Calculated properties

| compound | symmetry | system | functional | remark | O 1s BE shift referenced to the same crystallographic site in the pristine host [eV] | O 1s core-level binding energy shift relative to the average over O sites in the perfect crystal [eV] |
|---|---|---|---|---|---|---|
| ZnGaInO₄ | P2/m | silicon substitutional on gallium (Si_Ga), Ga and Zn ordered in rows, charge +1, atom: O with 1 Si at 1.64 Å and 2 Zn at 2.04 Å, 1.6 Å from the defect | HSE06 ΔSCF on r2SCAN geometries | such values missed their lab check | 0.91 | 0.97 |